Computed values

Crystal; Space group; System; Method; Remark; Result
cubic BaSi2; -; -; SCAN; -; calculated gap between filled and empty levels 0.163 eV
Al2 As2 Ga1 Sb1; P1; substitutional germanium on the gallium site (Ge(Ga)) (next to 3 As and 1 Sb), 1/4 substitution; HSE06; -; calculated gap between filled and empty levels 0.000 eV
Mg4Zn3O7 (magnesium zinc oxide); R3; substitutional silver on the zinc site (Ag(Zn)), 1/6 substitution; DD-PBE0; -; "calculated gap between filled and empty levels 2.367 eV; net spin moment of the cell 1 μB; largest spin moment on one atom 0.462 μB"
BiTaO4 (bismuth tantalum oxide); P-1; substitutional germanium on the bismuth site (Ge(Bi)) (site 2 of 2), 1/4 substitution; LDA; -; calculated gap between filled and empty levels 0.379 eV
MgPb2SnTe4; P2/m; -; LDA; -; calculated gap between filled and empty levels 0.073 eV
NaNbO3 (sodium niobium oxide); Pmc2_1; neutral oxygen vacancy (V(O)) (site 1 of 4), 40 atoms/cell; r2SCAN; -; calculated gap between filled and empty levels 0.000 eV
B2 Cu1 O5 Ra1; C2; -; PBE0; -; "calculated gap between filled and empty levels 4.650 eV; largest spin moment on one atom 0.758 μB"
intermetallic CaMn2Bi2; P-3m1; substitutional gallium on the manganese site (Ga(Mn)), 1/12 substitution; HSE06; doubtful: the step to a band edge, which was taken from another method's bands, may not hold here; calculated gap between filled and empty levels 0.000 eV
stannite Cu2CdSiTe4; -; substitutional tungsten on the copper site (W(Cu)), 25% W-doped; PBEsol; -; calculated gap between filled and empty levels 0.000 eV
Cu2 Ge1 Se3; Cmc2_1; substitutional sulfur on the selenium site (S(Se)) (next to 3 Cu and 1 Ge), 1/18 substitution; N12; -; calculated gap between filled and empty levels 0.086 eV
SrSn2; P-3m1; Zn substituting for Sn, 1 in 18; HSE06; -; calculated gap between filled and empty levels 0.000 eV
cubic antiperovskite Ca3GeO; -; substitutional arsenic on the oxygen site (As(O)), 1/7 substitution; PBEsol; -; calculated gap between filled and empty levels 0.000 eV
ordered Sn0.375Ge0.3125Si0.3125; P3m1; substitutional gallium on the germanium site (Ga(Ge)) (site 3 of 5), 1/15 substitution; HSE06; -; calculated gap between filled and empty levels 0.000 eV
In5Ga3As4Sb4; P1; neutral As-on-Ga antisite (site 2 of 3), 32-atom cell; r2SCAN; -; calculated gap between filled and empty levels 0.000 eV
Cl6 Cs1 Sb1; R-3; neutral chlorine vacancy (V(Cl)), 32 atoms/cell; evGW0@r2SCAN; -; calculated gap between filled and empty levels 2.747 eV
O2 Se1; Pmc2_1; substitutional phosphorus on the selenium site (P(Se)) (site 2 of 2), 1/8 substitution; LDA; -; calculated gap between filled and empty levels 0.954 eV
LuScO2 (lutetium scandium oxide); R-3m; substitutional sulfur on the oxygen site (S(O)), 3.12% S-doped; MS-B86bl; doubtful; calculated gap between filled and empty levels 0.000 eV
NbAs (niobium arsenide); I4_1md; substitutional lithium on the arsenic site (Li(As)), 1/18 substitution; r2SCAN; -; calculated gap between filled and empty levels 0.000 eV
ordered GaAs0.375Sb0.625; Amm2; neutral gallium vacancy (V(Ga)) (site 2 of 6), 32 atoms/cell; PBEsol; -; calculated gap between filled and empty levels 0.000 eV
2H-ScCuO2; -; substitutional rhenium on the scandium site (Re(Sc)), 25% Re-doped; LDA+U; -; calculated gap between filled and empty levels 0.000 eV
L12 Pd3Sn; -; -; HSE06; -; calculated gap between filled and empty levels 0.000 eV
wolframite NiWO4; -; substitutional aluminum on the tungsten site (Al(W)), 25% Al-doped; M06-2X; not the ground state; "calculated gap between filled and empty levels 4.093 eV; net spin moment of the cell 5 μB; largest spin moment on one atom 1.776 μB"
SrAgP; P63/mmc; Cs substituting for Sr, 1 in 18; HSE06; -; calculated gap between filled and empty levels 0.000 eV
monoclinic ZrO2; -; substitutional gold on the zirconium site (Au(Zr)), 1/8 substitution; r2SCAN-L; -; calculated gap between filled and empty levels 0.585 eV
pyrite-type PdN2; Pa-3; neutral H interstitial, 48-atom cell; TM; -; calculated gap between filled and empty levels 0.000 eV
2H-WS2; P6_3/mmc; substitutional zinc on the tungsten site (Zn(W)), 1/8 substitution; HSE06+D3(BJ); -; "calculated gap between filled and empty levels 0.000 eV; largest spin moment on one atom 0.345 μB"
FeSi-type RuSi; -; substitutional platinum on the ruthenium site (Pt(Ru)), 1/16 substitution; HSE06; doubtful: a hybrid seldom loses a moment, so this one has probably kept a false state from its start; "calculated gap between filled and empty levels 0.000 eV; net spin moment of the cell 0.000 μB; largest spin moment on one atom 0.000 μB"
CrAuSe4 (chromium gold selenide); P2/m; -; r2SCAN+rVV10; -; calculated gap between filled and empty levels 0.157 eV
ordered In0.25Ga0.5Al0.25Sb; I-42m; substitutional boron on the aluminum site (B(Al)), 1/5 substitution; PBEsol; -; calculated gap between filled and empty levels 0.144 eV
zinc-blende ZnSe; F-43m; Fe substituting for Zn, 1 in 27; DD-r2SCANH; -; "calculated gap between filled and empty levels 2.770 eV; net spin moment of the cell 4 μB; largest spin moment on one atom 3.527 μB"
NiTa2O6 (nickel tantalum oxide); P4_2/mnm; substitutional magnesium on the tantalum site (Mg(Ta)), 1/8 substitution; GAM; doubtful: the moment doesn't fit the electron count, so bands are partly filled on this k-mesh; calculated gap between filled and empty levels 0.000 eV
Ti2SnPtS8; P3m1; neutral Ti vacancy (site 1 of 2), 36-atom cell; r2SCAN+rVV10; doubtful: the moment doesn't fit the electron count, so bands are partly filled on this k-mesh; calculated gap between filled and empty levels 0.000 eV